HfAuAg (space group P4/nmm), (100) surface, 8.6 Å film / HSE06 / WF: 3.61 eV
(10-10)-oriented hexagonal Cu2 In3 Mg3 Rh1 surface (space group P-62m, No. 189), 13.1 Å film / GGA-PBEsol / WF: 4.11 eV
As1 Ba1 Pd1, (11-20) surface slab, about 9 Å thick, with Ni for the outermost Pd / r²SCAN / WF: 3.13 eV
Ag5 Ba3, (110) surface slab, about 9 Å thick / HSE06 / WF: 2.59 eV
(11-20)-oriented trigonal C2 Ga2 Ta1 V3 surface (space group P3m1, No. 156), 7.4 Å film / HSE06 / WF: 3.65 eV
(001)-oriented cubic Al12 Ni1 surface (space group Im-3, No. 204), 3.7 Å film / r²SCAN / WF: 4.04 eV
(110)-oriented orthorhombic Ga1 O1 Ti3 surface (space group Cmcm, No. 63), 11.8 Å film / LDA / WF: 3.53 eV
(001)-oriented monoclinic Co1 Pt1 Si2 surface (space group P21, No. 4), 14.1 Å film / GGA-PBEsol / WF: 5.04 eV
(010)-oriented monoclinic Bi1 Se5 Y6 surface (space group C2/m, No. 12), 12.3 Å film / r²SCAN / WF: 2.68 eV
Cu8 Sb1, (110) surface slab, about 11 Å thick, with Au for the outermost Cu / MS1 / WF: 5.41 eV
(11-20)-oriented hexagonal Au2 Sb1 surface (space group P63/mmc, No. 194), 4.2 Å film / HSE06 (remark: doubtful) / WF: 4.85 eV
(110)-oriented tetragonal Ag1 Cu9 surface (space group P4/mmm, No. 123), 3.7 Å film / GGA-PBEsol / WF: 4.74 eV
Al2 Au1 La1 Pt1, (100) surface slab, about 9 Å thick (on the ordered crystal's own axes), with Mg for the outermost Al / HSEsol / WF: 3.67 eV
(11-20)-oriented trigonal Cu1 Ni3 Ti2 surface (space group P-3m1, No. 164), 8.3 Å film / TASK / WF: 3.87 eV
ordered ReS0.5Se0.5Te, As_{S} in a sheet, 1 in 6 / HSE06 (remark: doubtful: the cell isn't fully relaxed) / WF: 5.02 eV
(10-10)-oriented hexagonal In1 La1 Rh1 surface (space group P-62m, No. 189), 13.1 Å film / r²SCAN / WF: 2.78 eV
(11-20)-oriented hexagonal C1 Mo2 Si1 surface (space group P-6m2, No. 187), 8.9 Å film / r²SCAN / WF: 4.23 eV
(101)-oriented tetragonal Ga1 Ru1 Sr1 surface (space group P4/nmm, No. 129), 7.5 Å film / GGA-PBEsol / WF: 3.72 eV
(001)-oriented monoclinic Ge1 Ni3 Si2 surface (space group P21/m, No. 11), 7.9 Å film / rev-vdW-DF2 / WF: 4.86 eV
(11-20)-oriented rhombohedral Au1 In4 Sb1 surface (space group R-3m, No. 166), 9.2 Å film / r²SCAN / WF: 4.17 eV
(11-20)-oriented rhombohedral Au1 In2 Sb1 Sn2 surface (space group R-3m, No. 166), 10.7 Å film / r2SCAN+SOC / WF: 4.25 eV
(001)-oriented tetragonal Cu1 Ge1 Zr1 surface (space group P4/nmm, No. 129), 20.0 Å film / BEEF-vdW / WF: 3.47 eV
(100)-oriented monoclinic Ag3 Cs1 Se2 surface (space group C2/m, No. 12), 22.8 Å film / LDA / WF: 4.03 eV
(110)-oriented tetragonal ordered Hf1.5Ti0.5Pd surface (space group P4mm, No. 99), 4.6 Å film / GGA-PBEsol / WF: 4.13 eV